DFT results

Compound	System	Functional	Remark	B 1s binding energy minus that of boron substituting for silicon in charge state -1 [eV]
alpha-quartz SiO2	C at the O position next to B at the Si position, charge +1, atom: B with 2 O at 1.33 to 1.34 Å and 1 C at 1.59 Å, part of the defect	HSE06 ΔSCF on r²SCAN geometries	such values missed their lab check, which had only other elements	1.93